DFT results

Q: What does r2SCAN meta-GGA give for tetragonal MgPd2Bi [P4/mmm]?
A: The Pd 4d orbital occupancy per atom is 9.5, the occupied Pd 4d band centre relative to EF is -2.85 eV, the Bi 6s orbital occupancy per atom is 1.9, the occupied Bi 6s band centre relative to EF is -10.81 eV, the Bi 6p orbital occupancy per atom is 3.2 and the occupied Bi 6p band centre relative to EF is -3.72 eV.

Task: estimate the r2SCAN+rVV10 result for Sc4BBr6 [Pbam].
Answer: Sc 3d orbital occupancy per atom 1.7, occupied Sc 3d band centre relative to EF -3.05 eV, B 2p orbital occupancy per atom 2.9, occupied B 2p band centre relative to EF -1.58 eV, Br 4p orbital occupancy per atom 5.4 and occupied Br 4p band centre relative to EF -4.86 eV

Task: estimate the r2SCAN+U result for trigonal SrNpHfO6 [P-31c].
Answer: Np 6d orbital occupancy per atom 1.6, occupied Np 6d band centre relative to the VBM -3.32 eV, Np 5f orbital occupancy per atom 3.5, occupied Np 5f band centre relative to the VBM -1.41 eV, Hf 5d orbital occupancy per atom 1.7 and occupied Hf 5d band centre relative to the VBM -2.91 eV

Task: estimate the r2SCAN+U result for trigonal Tl3Mg2CoF9 [P-3m1].
Answer: F 2p orbital occupancy per atom 5.7 and occupied F 2p band centre relative to the VBM -3.38 eV

Task: estimate the r2SCAN+rVV10 result for triclinic C7H8BrCuNO [P-1].
Answer: N 2p orbital occupancy per atom 3.6, occupied N 2p band centre relative to the VBM -5.65 eV, H 1s orbital occupancy per atom 0.7, occupied H 1s band centre relative to the VBM -6.10 eV, Cu 3d orbital occupancy per atom 9.3 and occupied Cu 3d band centre relative to the VBM -2.13 eV

Task: estimate the r2SCAN meta-GGA result for hexagonal AgAuAl [P-6m2].
Answer: Ag 4d orbital occupancy per atom 9.8, occupied Ag 4d band centre relative to EF -5.38 eV, Au 5d orbital occupancy per atom 9.7, occupied Au 5d band centre relative to EF -5.53 eV, Al 3p orbital occupancy per atom 2.5 and occupied Al 3p band centre relative to EF -4.13 eV

Q: What does r2SCAN meta-GGA give for trigonal CoRhIO6 [P-31c]?
A: The Co 3d orbital occupancy per atom is 7.2, the occupied Co 3d band centre relative to the VBM is -2.17 eV, the Rh 4d orbital occupancy per atom is 7.2, the occupied Rh 4d band centre relative to the VBM is -2.54 eV, the I 5p orbital occupancy per atom is 1.5 and the occupied I 5p band centre relative to the VBM is -7.90 eV.

Task: estimate the r2SCAN+rVV10 result for tetragonal ZnGaSb2 [I-42d].
Answer: Zn 3d orbital occupancy per atom 10, occupied Zn 3d band centre relative to EF -6.93 eV, Ga 4s orbital occupancy per atom 1.2, occupied Ga 4s band centre relative to EF -6.61 eV, Ga 4p orbital occupancy per atom 2.0 and Sb 5s orbital occupancy per atom 1.6

Q: What does r2SCAN+rVV10 give for monoclinic Na5EuTaAs4 [Cc]?
A: The Eu 5d orbital occupancy per atom is 1.5, the Eu 4f orbital occupancy per atom is 6.9, the occupied Eu 4f band centre relative to the VBM is -0.11 eV, the Ta 5d orbital occupancy per atom is 3.9, the As 4s orbital occupancy per atom is 1.6 and the occupied As 4s band centre relative to the VBM is -10.57 eV.

Q: What does r2SCAN+rVV10 give for ZnC4N4H2S6 [Pbcn]?
A: The Zn 3d orbital occupancy per atom is 10, the occupied Zn 3d band centre relative to the VBM is -6.09 eV, the C 2p orbital occupancy per atom is 2.2, the occupied C 2p band centre relative to the VBM is -5.65 eV, the N 2p orbital occupancy per atom is 3.3 and the occupied N 2p band centre relative to the VBM is -6.04 eV.

Task: estimate the r2SCAN meta-GGA result for V5Cr4Fe [P4/mmm].
Answer: V 3d orbital occupancy per atom 3.9, occupied V 3d band centre relative to EF -1.70 eV, Cr 3d orbital occupancy per atom 5.2, occupied Cr 3d band centre relative to EF -1.64 eV, Fe 3d orbital occupancy per atom 6.8 and occupied Fe 3d band centre relative to EF -2.75 eV

Task: estimate the r2SCAN meta-GGA result for tetragonal Hf2Ru3Al [P4/mmm].
Answer: Hf 5d orbital occupancy per atom 2.9, occupied Hf 5d band centre relative to EF -2.65 eV, Ru 4d orbital occupancy per atom 7.4, occupied Ru 4d band centre relative to EF -2.25 eV, Al 3p orbital occupancy per atom 2.0 and occupied Al 3p band centre relative to EF -3.41 eV

Q: What does r2SCAN meta-GGA give for Ti2Fe3Sn2 [R3m]?
A: The Sn 5p orbital occupancy per atom is 3.3 and the occupied Sn 5p band centre relative to EF is -3.26 eV.

Task: estimate the r2SCAN+rVV10 result for trigonal AgHgUBr6 [P-31c].
Answer: Ag 4d orbital occupancy per atom 9.9, occupied Ag 4d band centre relative to the VBM -3.65 eV, Hg 5d orbital occupancy per atom 10, occupied Hg 5d band centre relative to the VBM -7.31 eV, U 6d orbital occupancy per atom 1.9 and U 5f orbital occupancy per atom 3.1

Task: estimate the r2SCAN meta-GGA result for monoclinic HfTi2Ni2Pd2As4 [Pm].
Answer: Pd 4d orbital occupancy per atom 9.2, occupied Pd 4d band centre relative to EF -3.83 eV, As 4s orbital occupancy per atom 1.6, occupied As 4s band centre relative to EF -12.20 eV, As 4p orbital occupancy per atom 3.8 and occupied As 4p band centre relative to EF -4.34 eV

Task: estimate the r2SCAN meta-GGA result for Ag2RhGa [P4/mmm].
Answer: Ag 4d orbital occupancy per atom 9.8, occupied Ag 4d band centre relative to EF -5.10 eV, Rh 4d orbital occupancy per atom 8.6, occupied Rh 4d band centre relative to EF -2.00 eV, Ga 4s orbital occupancy per atom 1.3 and occupied Ga 4s band centre relative to EF -6.80 eV

Q: What does r2SCAN meta-GGA give for Zr2Nb4In3C3 [C2/c]?
A: The Zr 4d orbital occupancy per atom is 3.0, the occupied Zr 4d band centre relative to EF is -2.86 eV, the Nb 4d orbital occupancy per atom is 4.1, the occupied Nb 4d band centre relative to EF is -3.03 eV, the In 5s orbital occupancy per atom is 1.1 and the occupied In 5s band centre relative to EF is -5.86 eV.

Task: estimate the r2SCAN meta-GGA result for orthorhombic Ni5Al3 [Pbam].
Answer: Ni 3d orbital occupancy per atom 8.9, occupied Ni 3d band centre relative to EF -2.27 eV, Al 3p orbital occupancy per atom 2.4 and occupied Al 3p band centre relative to EF -4.52 eV

Task: estimate the r2SCAN meta-GGA result for orthorhombic HfTi5Rh6 [Immm].
Answer: Hf 5d orbital occupancy per atom 3.0, occupied Hf 5d band centre relative to EF -2.64 eV, Ti 3d orbital occupancy per atom 2.8, occupied Ti 3d band centre relative to EF -2.45 eV, Rh 4d orbital occupancy per atom 8.3 and occupied Rh 4d band centre relative to EF -3.28 eV

Q: What does r2SCAN meta-GGA give for rhombohedral PdPt4Se8 [R-3m]?
A: The Pd 4d orbital occupancy per atom is 9.2, the occupied Pd 4d band centre relative to EF is -2.24 eV, the Pt 5d orbital occupancy per atom is 8.5, the occupied Pt 5d band centre relative to EF is -4.23 eV, the Se 4p orbital occupancy per atom is 4.3 and the occupied Se 4p band centre relative to EF is -3.95 eV.

Task: estimate the r2SCAN meta-GGA result for tetragonal Sr2Pd3CuSn4 [P-4m2].
Answer: Sn 5p orbital occupancy per atom 3.0 and occupied Sn 5p band centre relative to EF -2.71 eV

Q: What does r2SCAN+rVV10 give for monoclinic CeS2I2 [C2/m]?
A: The Ce 5d orbital occupancy per atom is 2.2, the Ce 4f orbital occupancy per atom is 1.1, the occupied Ce 4f band centre relative to the VBM is -0.72 eV, the S 3p orbital occupancy per atom is 4.1, the occupied S 3p band centre relative to the VBM is -2.71 eV and the I 5p orbital occupancy per atom is 5.2.

Task: estimate the r2SCAN+rVV10 result for RbK2Tl3I6 [C2/m].
Answer: Rb 4p orbital occupancy per atom 6.0, occupied Rb 4p band centre relative to the VBM -9.93 eV, K 3p orbital occupancy per atom 6.0, occupied K 3p band centre relative to the VBM -12.87 eV, Tl 6s orbital occupancy per atom 2.0 and occupied Tl 6s band centre relative to the VBM -3.72 eV

Task: estimate the r2SCAN+rVV10 result for monoclinic AgPdTe4 [P2/m].
Answer: Ag 4d orbital occupancy per atom 9.8, occupied Ag 4d band centre relative to EF -4.84 eV, Pd 4d orbital occupancy per atom 9.2, occupied Pd 4d band centre relative to EF -3.52 eV, Te 5s orbital occupancy per atom 1.9 and occupied Te 5s band centre relative to EF -11.54 eV